formula	symmetry	case	theory	remark	result
open-framework Si (Si24)	Cmcm	substitutional selenium (SeSi) (site 1 of 3), sublattice concentration 1/36	GGA-PBEsol	doubtful	net μ_spin per cell 0.450 μB; maximum atom-resolved spin moment 0.037 μB
rhombohedral Al2Zn3Te6	R3	neutral zinc-site vacancy (VZn), relative to the pure elements, supercell of 33 atoms	HSE	doubtful: it includes the strain energy of another functional's geometry	E_f 1.94 eV
monoclinic Cu5Co2(0 0 1) surface	C2/m	7.6 Å thick film	vdW-DF-cx	-	density of states within about 0.2 eV of the Fermi energy 1.320 states/eV per atom; spin polarization P close to the Fermi level -73.46 %; maximum atom-resolved spin moment 1.732 μB
rhombohedral RuCa4O6	R-3c	-	PBEsol+DMFT	-	largest persistent d-electron local moment in the paramagnet 1.683 μB; largest equal-time local magnetic moment of any d shell 2.048 μB
NbFeNiGa	I-4m2	(100) surface, 5.8 Å film	HSE	-	density of states within about 0.2 eV of the Fermi energy 0.667 states/eV per atom
rhombohedral CrAuTe2(11-20) surface	R-3m	5.9 Å thick film	HSE	doubtful: it includes the strain energy of another functional's geometry	γ_surf 0.49 J/m^2
orthorhombic InAu5Pd6	Immm	-	r²SCAN	-	lattice parameter a 4.261 Å; unit-cell parameter b 7.247 Å; lattice parameter c 12.72 Å
monoclinic ordered W0.6Mo0.4SSe	Cm	neutral sulfur-on-selenium antisite (SSe) (site 2 of 5), relative to the pure elements, supercell of 30 atoms	PET-OMat-S+D3(BJ) (machine-learned potential)	-	E_f -0.46 eV
monoclinic PtSn4S8Se2	Cm	-	OFR2	-	computed band gap 1.28 eV
tetragonal Nb5Se4	I4/m	niobium-site platinum (PtNb) (12-fold site), x_Pt = 6.67%	HISS	-	density of states within about 0.4 eV of the Fermi energy 0.372 states/eV per atom
hexagonal NiTiSc(10-10) surface	P-62m	3.6 Å thick film	MS-B86bl	doubtful: it includes the strain energy of another functional's geometry	γ_surf 1.84 J/m^2
monoclinic AuPd2AgO4	P2/m	oxygen-site sulfur (SO) (3-fold site), sublattice concentration 1/12	r2SCAN+D3(BJ)-ATM	-	substitution energy 0.56 eV
fcc Zr(1 1 0) surface	-	7.9 Å thick film	DFT-LDA	-	density of states within about 0.2 eV of the Fermi energy 1.608 states/eV per atom
hexagonal V2WTaS8	P-6m2	-	r2SCAN+D3(BJ)	-	density of states within about 0.4 eV of the Fermi energy 0.263 states/eV per atom; spin polarization P close to the Fermi level -24.86 %; maximum atom-resolved spin moment 1.086 μB
tetragonal PdPt14W	P4/mmm	platinum-site nickel (NiPt) (site 1 of 5), sublattice concentration 1/28	r²SCAN	-	spin polarization P close to the Fermi level -3.62 %
Pb8S5Se3	Pm	As substituting for S (site 2 of 5), 1 in 10	DFT-LDA	-	computed HOMO-LUMO gap 0.000 eV
monoclinic SnPdSe3	P21/m	2D form, 2L	DFT-LDA	-	computed band gap 0.00 eV
MgCd2Se3	C2/m	(100) surface, 11.8 Å film	SevenNet-0+D3(BJ) (machine-learned potential)	-	γ_surf 0.80 J/m^2
MnSc2Mg2S6	-	slab model of the (110) surface, ~10 Å thick, indexed on the ordered crystal's axes, outermost S replaced by O	HISS	-	magnetic moment per atom 0.45 μB/atom
ScPdSi	-	(11-20) film, about 11 Å thick (on the ordered crystal's own axes), with Ni for the outermost Pd	GGA-PBEsol	-	work function 4.18 eV
orthorhombic CuPt3Ca3	Cmcm	neutral calcium-site vacancy (VCa) (14-fold site), relative to the pure elements, supercell of 42 atoms	GAM	doubtful: it includes the strain energy of another functional's geometry	E_f 2.04 eV
2H-CrS2	P63/mmc	Bi substituting for Cr, 1 in 8	rVV10	doubtful	net μ_spin per cell 1 μB
tetragonal SnMgNa2Se4	I-4	-	DFT-LDA	doubtful: it includes the strain energy of another functional's geometry	E_f -0.88 eV atom⁻¹
tetragonal BiAgRb2Cl6	I4/m	-	DFT-LDA	-	harmonic mean of the directional hole effective masses 0.558 m0